DFT results

According to SevenNet-0 (machine-learned potential), InAl₂NAs₂ (space group #119) ((001) in-plane biaxial strain of +3%, no out-of-plane cell relaxation) has a strain energy Es of 21.32 meV atom⁻¹ and a direction-averaged in-plane stress σip (positive for tension) of 5.581 GPa.

According to CHGNet 0.3.0 (machine-learned potential), WMoSn (space group #139) ((001) in-plane biaxial strain of +1%, no out-of-plane cell relaxation) (remark: doubtful: it relaxed to a cell whose proportions differ from the given one's by over 8%) has a strain energy Es of 1.779 meV atom⁻¹ and a direction-averaged in-plane stress σip (positive for tension) of 1.448 GPa.

According to GGA-PBEsol, MgInAlTe₄ (space group #82) (+2% [100] uniaxial strain) has a strain energy Es of 0.991 meV atom⁻¹ and an axial stress under uniaxial loading (tensile positive) of 0.494 GPa.

At the r2SCAN meta-GGA level, MgAg₂SnTe₄ (space group #82) (+2.4% [100] uniaxial strain) shows a strain energy Es of 1.376 meV atom⁻¹ and an axial stress under uniaxial loading (tensile positive) of 0.561 GPa.

According to Stillinger-Weber (force field), Cd₃Hg₂S₄Te (space group #44) (+1.5% biaxial strain parallel to (100)) has a strain energy Es of 3.904 meV atom⁻¹ and a direction-averaged in-plane stress σip (positive for tension) of 1.550 GPa.

At the r2SCAN meta-GGA level, SiSn (space group P-6m2) (-1% biaxial strain in the (0001) plane) shows a strain energy Es of 2.705 meV atom⁻¹ and a direction-averaged in-plane stress σip (positive for tension) of -1.635 GPa.

According to GGA-PBEsol, CaC2-type BaO₂ (-0.75% [110] uniaxial strain) has a strain energy Es of 0.482 meV atom⁻¹ and an axial stress under uniaxial loading (tensile positive) of -1.071 GPa.

According to MACE-MPA-0 (machine-learned potential), chalcopyrite MgSiP₂ (space group #122) (under +1.5% shear between [100] and [001]) has a strain energy Es of 0.679 meV atom⁻¹ and a τ_shear of 0.688 GPa.

At the WC level, CuF₃ (space group #167) (-2.4% biaxial strain parallel to (10-10)) shows a strain energy Es of 4.333 meV atom⁻¹ and a direction-averaged in-plane stress σip (positive for tension) of -2.561 GPa.

According to GGA-PBEsol, KNa2PO3S (space group Cm) (-0.5% biaxial strain in the (001) plane) has a strain energy Es of 0.124 meV atom⁻¹ and a direction-averaged in-plane stress σip (positive for tension) of -0.242 GPa.

At the r2SCAN meta-GGA level, Mg₃BN₃ (space group #123) (+1.6% biaxial strain parallel to (001)) shows a strain energy Es of 4.517 meV atom⁻¹ and a direction-averaged in-plane stress σip (positive for tension) of 4.356 GPa.

At the SevenNet-l3i5 (machine-learned potential) level, HgSc₄As₄Se (space group #160) (+3% [11-20] uniaxial strain) shows a strain energy Es of 0.444 meV atom⁻¹ and an axial stress under uniaxial loading (tensile positive) of 0.021 GPa.